Calculated properties

crystal  case  functional  remark  standard deviation of the initial-state Zn 1s core-level shift across atoms [eV]  lowest Zn 1s binding energy relative to the mean over Zn atoms (initial state) [eV]  largest positive deviation of the initial-state Zn 1s core-electron binding energy (CEBE) from its mean over the atoms [eV]
amorphous InGaZnO_x (In/Ga/Zn molar ratio 1/1/2)  36 Zn atoms, defect-free, quenched sample 8  r2SCAN  not checked against measurements; a learned potential made the glass  0.28  -0.55  0.52